Pt2Pd8MgInGe2 (I4/mmm) by PET-OMat-S (machine-learned potential) → transverse speed of sound in a polycrystal 2.093 km/s, elastic Debye temperature 275.6 K
SnIn2AgAu2 (No. 115), neutral tin antisite on the silver site, supercell size: 24 atoms, reference: pure elements by HSE06 (remark: doubtful: it includes the strain energy of another functional's geometry) → formation energy -0.6 eV
Ru3Rh2CoAl6 (Immm), (001) surface, 18.8 Å film by LDA → density of states within about 0.2 eV of the Fermi level 0.469 states/eV per atom
Nb2C(11-20) surface (No. 164), 7.8 Å slab by r²SCAN → work function 3.3 eV